Computed values

RbKNa₄H₆ in C2/m, no. 12 was studied in DFT-PBEsol, where its S-wave velocity of the polycrystalline material equals 2.678 km/s and its Debye temperature from elastic wave velocities equals 339.4 K.
Within DFT-r2SCAN, ZnCdSSe in Cm, no. 8 ((001) plane strained biaxially by -0.5%) is found to have a d_max from S to its first coordination shell of 2.542 Å and a relative change in the (001) interplanar spacing of 0.526 %.
Ta3MoSnP3 in Amm2 was studied in r²SCAN+D3(BJ)-ATM, where its mean atomic volume equals 16.7 Å³ per atom.
Within GFN1-xTB (tight binding), GaN (+6.75% [11̄00]/[112̄0] shear strain) is found to have an energy relative to the unstrained structure of 10.16 meV/atom and a stress in shear of 3.701 GPa.
Within MACE-MPA-0 (machine-learned potential), CdSnO₂ in I4̄2d, no. 122 is found to have an E_form of -1.11 eV atom⁻¹.
Ni₄PdPt₃ in I4/mmm, no. 139 was studied in HSEsol, where its DOS within ~0.2 eV of EF equals 0.368 states/eV per atom, its near-EF spin polarization equals -40.27 % and its highest spin magnetic moment among all atomic sites equals 1.279 Bohr magnetons.
Within DFT-HSE06, PbCd₅Se₆ in R3, no. 146 is found to have a min. optical phonon freq. at Γ (imag. as negative) of 31.05 cm⁻¹.
InGaAlAs₃ in P3m1, no. 156 was studied in PET-OMat-S (machine-learned potential), where its E_form equals -0.32 eV atom⁻¹.
BeZnO₂ in I4̄2d, no. 122 was studied in HSE06+BSE, where its n at 589 nm including e–h interaction equals 1.960.
monoclinic BaCO₃ in P2₁/m, no. 11 (pressurized to 4 GPa) was studied in DFT-PBEsol (remark: doubtful: it relaxed to a cell whose proportions differ from the given one's by over 8%), where its computed direct gap Eg,dir equals 4.607 eV.
Within DFT (LDA), TaNiSi in F-43m (+2% biaxial strain in the (001) plane) is found to have a mean atomic volume of 14.7 Å³ per atom.
Within PBEsol+D3(BJ)-ATM, Na₂YScTe₄ in P2/m, no. 10 (remark: doubtful) is found to have an average ε∞ of 9.063 and an orientationally averaged refractive index in the long-wavelength limit of 3.010.